splitting of surface-bound MoO((CH3)3CN) into surface-bound MoO and (CH3)3CN fragments on the (111) face of molybdenum
functional: harmonic transition-state theory on rev-vdW-DF2
remark: this method missed its lab check on barriers
log10 k_f(200 °C) in s⁻¹: 0.1
log10 k_f(300 °C) in s⁻¹: 2.4
log10 k_f(400 °C) in s⁻¹: 3.9
log10 of the reverse rate constant in s⁻¹ at 300 °C, per site at unit coverages: 8.0

c-boron nitride, substitutional lanthanum impurity at the boron site
functional: r2SCAN with HSE06 band edges
remark: not converged with the cell's size
0–0 transition energy for electron capture starting from charge state +1: 4.56 eV
E_rel (e⁻ capture at q = +1): 0.67 eV
average vibrational quantum for electron capture by a centre of charge +1: 89 meV
lower-bound Huang-Rhys factor for capture of an electron by the defect with charge +1: 7.5
configuration-coordinate crossing-point barrier for electron capture by the +1 charge state: 5.67 eV
emission FWHM at 300 K for electron capture in charge state +1: 0.59 eV

amorphous InGaO_x (In/Ga = 3/1), O atom (bonded to 3 In; to 4 In without the defect; 3.36 Å from the defect) at interstitial H (charge +1; as a hydroxyl; nearest metals In at 2.5 Å, In at 2.7 Å, In at 2.7 Å, Ga at 2.8 Å and Ga at 2.9 Å)
functional: HSE06 on r2SCAN geometries
remark: such values missed their lab check; a learned potential made the glass; includes a lasting rearrangement of the glass
nuclear quadrupole coupling constant C_Q of ¹⁷O: 7.50 MHz

Nb single atom on pristine 1H-phase WS2 monolayer, free-standing
functional: rev-vdW-DF2 on r2SCAN+rVV10 geometries
remark: the same calculation in r2SCAN+rVV10 missed its lab check; a lower state that displaces an atom of the sheet isn't counted
E_b at the lowest-energy site, relative to the free atom (positive = bound): 2.42 eV

m-hafnia, substitutional vanadium impurity at the hafnium site, charge +1
functional: DFT (PBEsol)
V self-force constant along the softest principal axis: 18.2 eV/Å²
middle eigenvalue of the on-site force-constant matrix of V: 23.7 eV/Å²
maximum principal value of the onsite force-constant tensor Φ_ii of the vanadium atom: 27.4 eV/Å²

amorphous InGaZnO4, Ga atom (bonded to 4 O; 3.35 Å from the defect) at an O vacancy (charge +2; the missing O was bonded to 2 In and 1 Zn; nearest metals In at 1.9 Å, In at 2.3 Å, Zn at 2.4 Å, Ga at 3.4 Å and Ga at 3.5 Å)
functional: LAK on r2SCAN geometries
remark: such values missed their lab check; a learned potential made the glass; includes a lasting rearrangement of the glass
⁷¹Ga QCC (C_Q): -18.0 MHz

reaction SiN(CH3)2* + H* → HN(CH3)2* + Si* on Si/Ti-terminated C54-TiSi2(131) (axes a < b < c)
functional: harmonic transition-state theory on rev-vdW-DF2
remark: this method missed its lab check on barriers
log10 of the forward rate constant in s⁻¹ at 200 °C, per site at unit coverages: 2.4
log10 of the forward rate constant in s⁻¹ at 300 °C, per site at unit coverages: 4.5
log10 of the forward rate constant in s⁻¹ at 400 °C, per site at unit coverages: 5.9
log10 of the reverse rate constant in s⁻¹ at 300 °C, per site at unit coverages: 3.4

Si–Ge bond cleavage in SiF3-GeH3 (a cluster model of SiGe) by OH⁻ in aqueous solution, 3 further explicit waters, etchant at 1 mol/L, associative path
functional: ωB97M-V/SMD//B3LYP-D4
remark: this method missed its lab check; no saddle was found, so a constrained structure stands in for it
ΔE‡_el (separated reactants → TS1, Si-O bond formation): -19.6 kJ mol⁻¹
electronic energy of the fourth transition state relative to the separated reactants (Si-O forms): -91.0 kJ/mol

isolated lead atom on a free-standing hexagonal BN monolayer with a quadruple vacancy, formed by removing one N atom and the three atoms bonded to it, where it lands, in a periodic sheet of 68 atoms
functional: r2SCAN+rVV10
HOMO level, with the atom-side vacuum level as zero: -5.77 eV
absolute LUMO level on the vacuum scale, atom side: -4.73 eV

α-silicon nitride (#159), substitutional iron impurity at the silicon site, on the 6c site with 4 N neighbours at a mean 1.74 Å
functional: r2SCAN meta-GGA
number of unpaired electrons per defect of charge +2: 2
number of unpaired electrons per defect of charge 0: 4
number of unpaired electrons per defect of charge -1: 5
number of unpaired electrons per defect of charge -2: 4
on-site magnetic moment of Fe in the +2 charge state, integrated over the PAW sphere: 1.41 Bohr magnetons
on-site magnetic moment of Fe in the 0 charge state, integrated over the PAW sphere: 3.30 Bohr magnetons

P_Mo in Mo3Si(110) (Si-terminated, site depth 4.1 Å)
functional: BEEF-vdW on rescaled rev-vdW-DF2 geometries
remark: the same calculation in rev-vdW-DF2 missed its lab check on pure metals
substitution energy of P for Mo (P referenced to gas-phase PH3 minus 3/2 H2, Mo to solid Mo): 0.85 eV

bcc Mo(001) / 4 atomic planes of rock-salt TiN(001) / bcc Mo(001) junction, listed from the bottom up, strained by up to 2.6%, close-packed rows parallel
functional: r2SCAN meta-GGA
remark: an idealized interface
net Bader charge per unit area of the lower Mo: 0.4 e/nm²
net sheet charge density of the TiN (Bader partitioning): -0.9 e/nm²
net Bader charge per unit area of the upper Mo: 0.4 e/nm²

B1 TiN (001)–FCC Cu (111) contact, listed from the bottom up, matched at 3:5 surface cells, strained by up to 1.7%, each crystal's close-packed rows turned from the last one's by 14°
functional: r2SCAN + Landauer transport
remark: this method missed its lab check on sharp joins of pure metals; an idealized interface
resistance–area product (RA): 1.51 fΩ m²
mean reflection coefficient for electrons: 62.9 %
Landauer conductance divided by cross-sectional area: 0.4159 ×10¹⁵ S/m²

gaseous MoF2Cl2, name: dichlorodifluoromolybdenum
functional: ωB97X-D3(BJ)
zero-point vibrational energy: 0.180 eV
harmonic frequency of the softest vibrational mode: 100 cm-1
maximum harmonic vibrational wavenumber: 705 cm-1

isolated Al2O3(100) slab of 6 cation layers built from the θ phase (C2/m), indexed on a 11.8 × 2.9 × 5.6 Å cell, at +2% biaxial strain, bare
functional: r2SCAN+rVV10
remark: not checked against measurements
specific surface energy (mean of both faces, relative to the equally strained crystal): 1.08 J/m²
energy relative to the bulk α (corundum, R-3c) phase without strain: 286.7 meV per cation
energy of the equally strained crystal that it was cut from relative to the bulk α (corundum, R-3c) phase without strain: 95.8 meV per cation
magnitude of the vacuum-level step across the film: 0.00 eV

the gas-phase silylation SiH2I2 + SiH4 → SiH3SiHI2 + H2
functional: transition-state theory with Eckart tunneling on ωB97M-V//ωB97X-D3(BJ)
remark: not checked against measurements
log10 of the per-collision reaction probability at 100 °C in the high-pressure limit: -41.6
log10 of the per-collision reaction probability at 200 °C in the high-pressure limit: -33.7
log10 of the per-collision reaction probability at 300 °C in the high-pressure limit: -28.5
log10 of the per-collision reaction probability at 400 °C in the high-pressure limit: -24.8

Ir(C2H4)2Cp adsorbed on Al/Ir-terminated IrAl(110)
functional: RPBE//rev-vdW-DF2
remark: the same calculation in rev-vdW-DF2 missed its lab check
formation energy (against Ir(C2H4)2Cp(g)): 0.39 eV
formation energy relative to Ir(s), CH4(g) and H2(g): 12.08 eV

pair of neutral P and Kr atoms in vacuum, lowest electronic state found, relative to the separate atoms
functional: scalar-relativistic Hartree-Fock
remark: not checked against measurements
potential energy of interaction with the atoms 0.5 Å apart: 1113.4 eV
potential energy of interaction with the atoms 0.6 Å apart: 625.3 eV
potential energy of interaction with the atoms 0.7 Å apart: 379.1 eV
potential energy of interaction with the atoms 0.8 Å apart: 247.1 eV
potential energy of interaction with the atoms 0.9 Å apart: 168.9 eV
potential energy of interaction with the atoms 1 Å apart: 116.9 eV

gaseous B(tBu)3
functional: PBE0-D3(BJ)
d(B-C), centre to ligand: 1.625 Å
IAO partial charge of the central B atom: 0.33 e
net atomic charge of the central boron atom by Bader partitioning: 1.87 e

W on the Cu site at the (101)[010] symmetric tilt grain boundary in θ-CuAl2, most stable site, one solute atom per 0.92 nm²
functional: r2SCAN meta-GGA
remark: a lower structure of the clean boundary exists
nearest Al neighbor distance of the W solute: 2.53 Å
nearest Cu neighbor distance of the W solute: 2.56 Å
atoms-in-molecules (AIM) charge of the W solute atom: -3.55 e
Voronoi volume V_V of solute W: 13.3 Å^3

the reaction CH3NH2* → CH3* + NH2* on N/Ti-terminated TiN(100)
functional: rev-vdW-DF2
stretched C-N bond length in the TS geometry (bond breaking): 2.15 Å
magnitude of the imaginary vibrational wavenumber at the saddle point, slab kept rigid: 459 cm-1
net QTAIM charge on the adsorbate in the transition state: -0.49 e
ΔE_ZPE‡ for the forward reaction: -0.20 eV

gas-phase ion-pair formation e⁻ + MoCl(PMe3)2 → MoCl(PMe3)⁻ + PMe3⁺ + e⁻
functional: ωB97M-V//ωB97X-D3(BJ)
remark: not checked against measurements
thermochemical reaction threshold ΔE(0 K): 8.24 eV

adlayer of tmm on Ru/Si-terminated CsCl-type RuSi(110), 0.97 nm² cell, tmm: trimethylenemethane
functional: rev-vdW-DF2
remark: not checked against measurements
ΔE_f per adsorbate at 1.0 nm^-2 vs. CH4(g) and H2(g), mean: 3.47 eV
ΔE_f per adsorbate at 2.1 nm^-2 vs. CH4(g) and H2(g), mean: 3.51 eV
ΔE_f per adsorbate at 3.1 nm^-2 vs. CH4(g) and H2(g), mean: 3.68 eV
ΔE_f per adsorbate at 4.1 nm^-2 vs. CH4(g) and H2(g), mean: 4.20 eV
ΔE_f per adsorbate at 5.1 nm^-2 vs. CH4(g) and H2(g), mean: 4.73 eV

the gas-phase dissociative electron attachment e⁻ + TaOI2 → TaI2⁻ + O
functional: B2GP-PLYP-D3(BJ)//ωB97X-D3(BJ)
remark: not checked against measurements; a ground state's spin is unsure
thermochemical reaction threshold ΔE(0 K): 6.50 eV

pair of neutral H and Cr atoms in vacuum, lowest electronic state found, classical scattering by the repulsive part of the potential, Cr striking H at rest, by laboratory energy
functional: scalar-relativistic r2SCAN
remark: not checked against measurements
nuclear stopping cross-section ε_n at an incident energy of 5258 eV: 153 eV Å²
nuclear stopping cross-section ε_n at an incident energy of 15775 eV: 209 eV Å²
nuclear stopping cross-section ε_n at an incident energy of 52583 eV: 229 eV Å²
nuclear stopping cross-section ε_n at an incident energy of 157750 eV: 190 eV Å²

the aqueous reaction CH3C(O)OOH + GeH3(GeH3) → CH3COOH + GeH2(OH)(GeH3), undissociated molecules at 1 mol/L in pure water, no explicit solvent
functional: LC-ωPBE-D3(BJ)/SMD//B3LYP-D4
remark: checked against only a few measurements
G(products) − G(reactants) at 25 °C: -358.4 kJ mol⁻¹

Si dangling bond (backed by two N and one O) with P in place of the Si near the interface of Si4O5N2 on Si(001), 4.1 Å into the amorphous Si4O5N2 from interface 1
functional: r2SCAN meta-GGA
remark: one site in one model; shallow levels aren't counted; includes a wider rearrangement of the stack
Fermi-level-independent charge state within the band gap of Si: 0.00 e

conversion of HCl and SiF(NH2)2(NHSiH3) to SiH3(NH2) and SiFCl(NH2)2 in an aqueous medium, undissociated molecules at 1 mol/L in pure water, no explicit solvent
functional: DLPNO-CCSD(T)/CBS//B3LYP-D4 plus ωB97M-V/SMD solvation
remark: checked against only a few measurements
G(products) − G(reactants) at 25 °C: -31.5 kJ mol⁻¹

surface dissociation step CH3NCH2* + * → CH2NCH2* + H* on Ni/Si-terminated NiSi(111)
functional: optB88-vdW//rev-vdW-DF2
remark: not checked against measurements
surface reaction energy ΔE, each adsorbate in its own cell: -0.10 eV

amorphous SiO2 with 4.1 OH/nm², reaction O-H* + Hf(NO3)4 → O-Hf(NO3)3* + HNO3 at a full inhibitor layer of (dimethylamino)trimethylsilane (bound by SiMe3(NMe2) + H* → SiC3H9* + C2H7N; 2.8 per nm²), 1.45 nm² cell, gas at 10 Pa
functional: transition-state theory on optB88-vdW//r2SCAN+rVV10
remark: not checked against measurements; one patch of a glass that a learned potential made; the slab has a lower form; with estimated vibrations
log10 of the net rate per site in s⁻¹ at 150 °C, for this reaction in the absence of competing ones: -19.6
log10 of the net rate per site in s⁻¹ at 250 °C, for this reaction in the absence of competing ones: -16.3
log10 of the net rate per site in s⁻¹ at 350 °C, for this reaction in the absence of competing ones: -14.0

amorphous indium gallium zinc oxide with an atomic ratio of In:Ga:Zn = 4:1:1, In atom (bonded to 4 O; 3.79 Å from the defect) at an O vacancy (charge 0; the missing O was bonded to 2 In, 1 Ga and 1 Zn; nearest metals Ga at 1.3 Å, In at 2.0 Å, In at 2.4 Å, Zn at 2.5 Å and In at 3.5 Å)
functional: r2SCAN meta-GGA
remark: such values missed their lab check, which had only other elements; a learned potential made the glass; the sign means little, as η is near 1
¹¹⁵In NQCC (C_Q): -205 MHz
electric field gradient asymmetry parameter: 0.96

amorphous indium gallium zinc oxide with an atomic ratio of In:Ga:Zn = 1:2:1, Ga atom (bonded to 4 O; to 5 O without the defect; 2.31 Å from the defect) at an O vacancy holding one H (charge -1; as H on metal; the missing O was bonded to 3 Ga; nearest metals Ga at 1.4 Å, Zn at 2.0 Å, Ga at 2.3 Å, Zn at 3.0 Å and Ga at 3.2 Å)
functional: LAK on r2SCAN geometries
remark: such values missed their lab check; a learned potential made the glass; metals trap two of the electrons, and in HSE06 such forms are almost never as stable as charge +1
⁷¹Ga QCC (C_Q): -27.8 MHz